Calculated properties

HISS predicts that an unsaturated bond on a Ga atom bonded to three As atoms, close to the interface of HfO2 on GaAs(110) (0.9 Å inside GaAs from its lower (110) interface with HfO2 (interface 2)) (remark: one site in one model; the same calculation in HSE06 failed its lab check on Si and SiC) has a thermodynamic charge transition level ε(+1/0) referenced to the GaAs valence band maximum of 1.32 eV and a thermodynamic charge transition level ε(0/-1) referenced to the GaAs valence band maximum of 1.41 eV.